Simulation summary

PBE gives HfZrGeSiO8 (I-4) (remark: doubtful: it includes the strain energy of another functional's geometry) a ΔH_mix relative to Zr2GeSiO8 (I-4) and Hf2GeSiO8 (I-4) of 0.397 meV per atom.